{"formula": "non-crystalline HfO2 carrying 6.7 OH per nm² of surface", "case": "C atom (bonded to H and 2 C; one of 4 alike) of intact adsorbed benzotriazole, adsorption density 0.84 nm⁻²", "xc": "r2SCAN ΔSCF on r2SCAN+rVV10 geometries", "remark": "not checked against measurements; one small patch, and a learned potential made the glass", "core-level C 1s binding-energy shift (relative to C bonded to H and 2 C in gaseous benzotriazole, a mean over 4 such atoms) [eV]": -0.77, "initial-state part of the C 1s shift (relative to C bonded to H and 2 C in gaseous benzotriazole, a mean over 4 such atoms) [eV]": 0.43, "final-state (screening) part of the C 1s shift (relative to C bonded to H and 2 C in gaseous benzotriazole, a mean over 4 such atoms) [eV]": -1.20}
{"formula": "(101) face of alpha-cristobalite SiO2 carrying 4.9 hydroxyls per square nanometre as single silanols", "case": "C atom (in C10H10O3Y; bonded to H, 2 C and Y; C-C 1.40 Å, C-Y 2.64 Å) of the adsorbed product of the step O-Y(C5H5)2* + O3 → O-Y(C5H5)(C5H5O3)* (earlier: YCp3 binds at O-H and loses Cp as CpH), adsorption density 0.61 nm⁻²", "xc": "PBEsol ΔSCF on r2SCAN+rVV10 geometries", "remark": "not checked against measurements; the product may have lower forms", "core-level C 1s binding-energy shift (relative to C bonded to H, 2 C and Y in gaseous YCp3) [eV]": 0.51}
{"formula": "nitrided SiO2 film on the polar 4H-SiC surfaces", "case": "C atom (bonded to 3 Si at 1.80 to 1.82 Å; 1.9 Å from the defect's centre; 3.4 Å into the 4H-SiC from the interface at the C face (000-1) of 4H-SiC) at interstitial H (charge -1; 2.1 Å into the 4H-SiC from the interface at the C face (000-1) of 4H-SiC) in a stack", "xc": "r2SCAN ΔSCF on HSE06 geometries", "remark": "atoms' shifts narrowly missed their lab check; one small model of the interface", "EB(C 1s, with defect) − EB(C 1s, same atom without defect) [eV]": -2.00}
{"formula": "unpassivated Si(111) surface in the 2×2 adatom–rest-atom structure", "case": "C atom (bonded to 3 H and C) of intact adsorbed EtSH, adsorption density 0.65 nm⁻²", "xc": "HSE06 ΔSCF on r2SCAN+rVV10 geometries", "remark": "not checked against measurements; the real surface's full reconstruction is left out; at best metastable, as a reacted form is lower", "ΔEB(C 1s) relative to C bonded to 3 H and C in C2H5SH(g) [eV]": -0.42}
{"formula": "non-crystalline Al2O3 carrying 7.2 OH per nm² of surface", "case": "C atom (in C12H33HfN4; bonded to 2 H, N and C; C-N 1.46 Å, C-C 1.53 Å; one of 3 alike) of reacted Hf(NEtMe)4 (turned into C12H33HfN4 (with H from the slab, on O)), adsorption density 0.45 nm⁻²", "xc": "PBEsol ΔSCF on r2SCAN+rVV10 geometries", "remark": "not checked against measurements; one small patch, and a learned potential made the glass; the surface is metastable, as it has a lower form; other products may be lower", "ΔBE(C 1s) vs. gas-phase TEMAHf (reference C bonded to 2 H, N and C) [eV]": -0.06}
{"formula": "pristine Cu(111)", "case": "C atom (bonded to 3 H and C; one of 6 alike) of intact adsorbed Mo(NtBu)2(NMe2)2, adsorption density 0.67 nm⁻²", "xc": "r2SCAN ΔSCF on r2SCAN+rVV10 geometries", "remark": "not checked against measurements; the hole is probably overscreened in this small cell; a charge-transfer final state, so the main line may lie higher", "core-level C 1s binding-energy shift (relative to C bonded to 3 H and C in gaseous Mo(NtBu)2(NMe2)2, after adding the adsorbate-free surface's work function) [eV]": 0.20, "final-state (screening) part of the C 1s shift (relative to C bonded to 3 H and C in gaseous Mo(NtBu)2(NMe2)2, after adding the adsorbate-free surface's work function) [eV]": -1.41}
{"formula": "Ir(111), with a quarter layer of O in fcc hollows (2×2)", "case": "C atom (in C9H15Pt; bonded to 3 H and Pt; 4.0 Å above the adsorbate-free surface's top heavy atom; one of 2 alike) of the adsorbed product of the step Pt(MeCp)Me3 → C9H15Pt* + H* (Pt(MeCp)Me3 dissociates at a C-H bond of the ring's methyl), coverage 0.98 per nm²", "xc": "RPBE ΔSCF on r2SCAN+rVV10 geometries", "remark": "not checked against measurements; the product may have lower forms; a charge-transfer final state, so the main line may lie higher", "C 1s BE shift (adsorbate-free surface WF added, ref. C bonded to 3 H and Pt in MeCpPtMe3 gas) [eV]": 0.20}
{"formula": "Mo(110), with half a layer of O in threefold hollows (2×1)", "case": "C atom (in C8H21N2Si; bonded to 2 H, N and C; one of 4 alike) of reacted SiH2(NEt2)2 (split into C8H21N2Si (on O) and H (on Mo)), coverage 0.55 per nm²", "xc": "r2SCAN ΔSCF on r2SCAN+rVV10 geometries", "remark": "not checked against measurements; other products may be lower", "core-level C 1s binding-energy shift (relative to C bonded to 2 H, N and C in gaseous SiH2(NEt2)2, after adding the adsorbate-free surface's work function) [eV]": -0.47, "initial-state part of the C 1s shift (relative to C bonded to 2 H, N and C in gaseous SiH2(NEt2)2, after adding the adsorbate-free surface's work function) [eV]": 1.00, "final-state (screening) part of the C 1s shift (relative to C bonded to 2 H, N and C in gaseous SiH2(NEt2)2, after adding the adsorbate-free surface's work function) [eV]": -1.47}
{"formula": "pristine Ru(0001)", "case": "C atom (bonded to N and 3 C; one of 2 alike) of intact adsorbed W(NtBu)2(NMe2)2, adsorption density 0.63 nm⁻²", "xc": "PBEsol ΔSCF on r2SCAN+rVV10 geometries", "remark": "not checked against measurements; partly dissociated, with a bond stretched by over 18%; at best metastable, as a reacted form is lower", "core-level C 1s binding-energy shift (relative to C bonded to N and 3 C in gaseous W(NtBu)2(NMe2)2, after adding the adsorbate-free surface's work function) [eV]": -0.19}
{"formula": "ZrO2(-111) (monoclinic, hydroxylated, bridging OH at 4.5 nm⁻²)", "case": "C atom (bonded to 2 O and C) of intact adsorbed EtCOOH, adsorption density 0.75 nm⁻²", "xc": "PBEsol ΔSCF on r2SCAN+rVV10 geometries", "remark": "not checked against measurements; at best metastable, as a reacted form is lower; a bond of the surface opens; less sure, as electrons probably drifted into a level that the hole pulls down", "core-level C 1s binding-energy shift relative to C bonded to 2 O and C in gaseous EtCOOH [eV]": -1.45}
{"formula": "pristine Co(0001)", "case": "C atom (in CH3; bonded to 3 H, and to 3 Co of the surface; one of 3 alike) of the adsorbed product of the step AlMe* → Al* + Me* (earlier: AlMe3 monomer dissociates at its bond to Me, then the fragment gives Me to the face), adsorption density 1.19 nm⁻²", "xc": "PBEsol ΔSCF on r2SCAN+rVV10 geometries", "remark": "not checked against measurements; the product may have lower forms", "ΔBE(C 1s) vs. C bonded to 3 H and Al in AlMe3(g) (adsorbate-free surface work function added) [eV]": -0.42}
{"formula": "pristine (0001) facet of β-phase Si3N4", "case": "C atom (bonded to H and 2 C, and to Si of the surface) of intact adsorbed Ru(EtCp)2, adsorption density 0.67 nm⁻²", "xc": "r2SCAN ΔSCF on r2SCAN+rVV10 geometries", "remark": "not checked against measurements; the surface is metastable, as it has a lower form; partly dissociated, with a bond stretched by over 18%", "core-level C 1s binding-energy shift (relative to C bonded to H, 2 C and Ru in gaseous Ru(EtCp)2, 1.43, 1.43 and 2.18 Å from its heavy neighbours) [eV]": -0.24, "initial-state part of the C 1s shift (relative to C bonded to H, 2 C and Ru in gaseous Ru(EtCp)2, 1.43, 1.43 and 2.18 Å from its heavy neighbours) [eV]": 0.79, "final-state (screening) part of the C 1s shift (relative to C bonded to H, 2 C and Ru in gaseous Ru(EtCp)2, 1.43, 1.43 and 2.18 Å from its heavy neighbours) [eV]": -1.03}
{"formula": "unpassivated germanium (100) in the p(2×2) tilted-dimer structure", "case": "C atom (in C6H18HfN3; bonded to 3 H and N; C-N 1.46 Å; one of 4 alike) of the adsorbed product of the step Hf(NMe2)3* → Hf(NMe2)2* + NMe2* (earlier: Hf(NMe2)4 dissociates at its bond to NMe2), adsorption density 0.78 nm⁻²", "xc": "PBEsol ΔSCF on r2SCAN+rVV10 geometries", "remark": "not checked against measurements; the product may have lower forms", "core-level C 1s binding-energy shift relative to C bonded to 3 H and N in gaseous Hf(NMe2)4, a mean over 8 such atoms [eV]": 0.27}
{"formula": "bare hexagonal La2O3(0001)", "case": "C atom (bonded to 3 H and N; one of 4 alike) of intact adsorbed SiMe2(NMe2)2, coverage 0.83 per nm²", "xc": "PBEsol ΔSCF on r2SCAN+rVV10 geometries", "remark": "not checked against measurements; a little less sure, as it converged slowly", "ΔBE(C 1s) relative to C bonded to 3 H and 1 N in Me2Si(NMe2)2(g) [eV]": -1.30}
{"formula": "4H-CSi", "case": "Ga_{Si}–Ga_{Si} center, 4H polytype, charge 0, on the Si site with 4 C at 1.89 to 1.90 Å, atom: C with 3 Si at 1.85 to 1.86 Å and 1 Ga at 1.98 Å, 2.0 Å from the defect", "xc": "HSE06 ΔSCF on r2SCAN geometries", "remark": "such values missed their lab check; the ground state's spin is unsure", "carbon 1s core-electron binding energy minus its value at the same site in the defect-free lattice [eV]": -0.48, "C 1s BE shift referenced to the mean over C sites in the pristine host [eV]": -0.50}
{"formula": "hydroxylated β-Ga2O3(010) surface with 5.8 terminal and 5.8 bridging OH groups per nm²", "case": "C atom (in C11H25HfN3; bonded to 3 H and N; C-N 1.45 Å; one of 5 alike) of reacted HfCp(NMe2)3 (turned into C11H25HfN3 (with H2 from the slab, on O)), adsorption density 0.73 nm⁻²", "xc": "PBEsol ΔSCF on r2SCAN+rVV10 geometries", "remark": "not checked against measurements; other products may be lower", "ΔEB(C 1s) relative to C bound to one N and 3 H in gaseous (C5H5)Hf[N(CH3)2]3 [eV]": 0.15}
{"formula": "bare In0.5Ga0.5As(110)", "case": "C atom (in C2H6Ga; bonded to 3 H and Ga; one of 2 alike) of reacted GaMe3 (split into C2H6Ga (on As) and CH3 (on Ga)), coverage 0.69 per nm²", "xc": "PBEsol ΔSCF on r2SCAN+rVV10 geometries", "remark": "not checked against measurements; the alloy is an ordered stand-in; other products may be lower", "shift in carbon 1s binding energy from that of carbon bonded to 3 H and Ga in trimethylgallium vapour [eV]": -0.97}
{"formula": "bare, unpassivated (10-10) GaN", "case": "C atom (bonded to H and 2 C; C-C 1.38 to 1.39 Å; one of 2 alike) of intact adsorbed pyridine, adsorption density 1.01 nm⁻²", "xc": "HSE06 ΔSCF on r2SCAN+rVV10 geometries", "remark": "not checked against measurements; less sure, as electrons probably drifted into a level that the hole pulls down", "core-level C 1s binding-energy shift (relative to C bonded to H and 2 C in gaseous pyridine, the lower in binding energy of 2 such) [eV]": 0.34}
{"formula": "hydroxylated bixbyite In2O3(111), with 3.4 bridging OH per nm²", "case": "C atom (in C2H5O; bonded to 2 H, O and C) of the adsorbed product of the step OH* + EtOH → OEt* + H2O, coverage 0.56 per nm²", "xc": "PBEsol ΔSCF on r2SCAN+rVV10 geometries", "remark": "not checked against measurements; the product may have lower forms", "ΔEB(C 1s) relative to gas-phase ethanol (C bonded to 2 H, O and C) [eV]": -1.90}